Calculated properties

GGA-PBEsol gives Si$_2$SbAs$_3$O$_{14}$ in #143 (remark: doubtful: the cell and its end members may not have kept one structure) an energy of mixing ΔE$_{mix}$ (reference states: SiSb$_2$O$_7$ and SiAs$_2$O$_7$, both in space group P63/m) of 9.892 meV per atom.